compound, symmetry, system, functional, remark, result
ZrHfO4, Pc, "Ti atom occupying a Hf lattice site next to a Ga atom occupying a Hf lattice site, polar orthorhombic phase, Hf and Zr in alternate (001) planes, charge 0, spin 1/2, about C1 symmetry, nucleus: O with 1 Ti at 1.85 Å and 1 Zr at 2.18 Å, with the most spin", HSE06, "a lower, rearranged state exists", local p-channel spin population (PAW-sphere projection) 0.440 electrons
Rh at the Σ13 (510)[001] symmetric tilt grain boundary in bcc Mo, -, area per solute atom of 0.76 nm², r2SCAN, not checked against measurements, "ΔE_seg,FS from substitutional bulk Mo, solute in as-cleaved position, negative if bound -1.70 eV"
wurtzite AlN, -, "interstitial H atom next to a Ca atom occupying an Al lattice site, charge +1, C1 symmetry, local vibrational mode: the 2nd highest of 3, a bend or wag of H across its bond to N", r2SCAN, -, mode kinetic energy fraction on the defect H 0.91; mode kinetic energy fraction on N at 1.02 Å from the defect's H 0.03; inclination to the c axis of the motion of the hydrogen atom in the defect 19 deg
"hydroxylated α-cristobalite SiO2(101) (single silanols, 4.9 OH/nm²)", -, "band of the Si-O stretch of OH bonded to Si (mixed with the motion of the slab's own bonds; the lower in wavenumber of 2 such; one mode per cell) at the reacting site before the step Al-O-H* + Hf(NMe2)4 → Al-O-Hf(NMe2)3* + HNMe2 (earlier: AlMe3 monomer binds at O-H and loses Me as CH4, then H2O replaces the grafted group's Me with OH, releasing CH4 (twice)), 1.6 nm² per periodic cell", rev-vdW-DF2, -, d_avg of the bonds involved in the stretching mode 1.650 Å
"C2H6/monoclinic HfO2(001) adsorption system, bare surface", -, molecularly adsorbed at 0.95 per nm², ωB97M-V//r2SCAN+rVV10, "the surface is metastable, as it has a lower form", adsorption energy E_ads (negative = exothermic) -0.40 eV
monoclinic ZrO2, P21/c, "Se on O's site, charge +3, spin 1/2, on the O site with 3 Zr at a mean 2.09 Å, about C1 symmetry, nucleus: Zr with 7 O at 2.03 to 2.30 Å and 1 Se at 3.54 Å, 3.54 Å from the atom with the most spin", r2SCAN on HSE06 geometries, "this charge is never the stable one; the sign means little, as η is near 1", CQ(⁹¹Zr) 25.7 MHz
substitutional gallium at the Σ7 (321)[-111] symmetric tilt grain boundary of fcc Al, -, "one Ga atom per 0.30 nm² of GB area, tension normal to the GB at 0 K, lateral lattice parameters fixed, 52-site bicrystal, minimum width 4.9 Å, GB spacing 14 Å, strain relative to the length of the clean bicrystal", r2SCAN, "a rearranged structure's, as its atoms slid first", "distance between the Al-Ga neighbours that the load stretches most (at the highest stress) 4.53 Å; largest free-volume sphere radius at peak stress, measured to the nearest nucleus 2.6 Å; largest lateral relative displacement of neighbouring atom pairs at maximum stress 1.7 Å"
amorphous phase of InGaZnO4 (3 K/ps quench), -, "O atom (bonded to 1 In, 1 Ga and 1 Zn at 1.85 to 2.10 Å), defect-free quenched configuration #6", LAK on r2SCAN geometries, such values missed their lab check; a learned potential made the glass, ¹⁷O NMR quadrupolar coupling parameter C_Q 4.86 MHz
orthorhombic Pmc2₁ MgZnO2 with Hf at 1.3×10²¹ cm⁻³ on 6.25% of Mg sites, -, "chemically ordered alloy, periodic neutral impurities, r2SCAN lattice of the undoped host, spin-orbit coupling neglected", HSE06 on r2SCAN geometries, not checked against measurements, impurity scattering potential for electrons (rms matrix element times cell volume) at q = 0.74 Å⁻¹ and 1.26 eV from the conduction band edge 88 eV Å³
"amorphous Si2N2O with surface concentrations [NH2] = 1.7 nm⁻², [OH] = 3.4 nm⁻² and [NH] = 3.4 nm⁻²", -, "etch step (*NH)2(*O)Si(OH) + HF(g) + HF(g) → (*NH)2(*O)SiF + HF(g) + H2O(g) (HF replacing OH, with a second HF as the proton's relay), 1.18 nm² slab cell, reaction at the Si with starting bonds of 1.62 and 1.66 Å to O and 1.70 and 1.73 Å to N, of which the 1.62 Å one is cleaved", rev-vdW-DF2//r2SCAN+rVV10, "r2SCAN+rVV10 missed its lab check on barriers; a higher saddle may lie on the way; its edge-sharing tetrahedra may be unusually reactive; one patch of a glass that a learned potential made; one site of one small amorphous model; the saddle covers only a later part of the step; the surface is metastable, as it has a lower form", activation barrier relative to the adsorbed reactants 1.56 eV; TS energy relative to isolated reactants -0.12 eV
diffusion of the pair of substitutional Cl and a vacancy on Si sites in bulk C11b MoSi2, -, -, PBEsol, not checked against measurements, barrier to migration 1.41 eV
bare amorphous Al2O3, -, "one impact of a neutral 15 eV Ar atom, 0° incidence, aimed 0.1 Å from the midpoint of the widest opening between the uppermost atoms, line of flight 0.60 Å from an O atom lying 1.6 Å beneath the top and 1.78 Å from an Al atom lying 1.7 Å beneath the top, T_slab = 0 K, at the force maximum on the projectile", r2SCAN molecular dynamics, "one trajectory, not a mean; a learned potential made the glass", force F exerted on the projectile 15.4 eV/Å; distance from the impinging particle to its closest oxygen neighbor 1.84 Å; projectile depth coordinate measured from the host's highest atom (positive into the solid) 0.19 Å; kinetic energy of the projectile 6.70 eV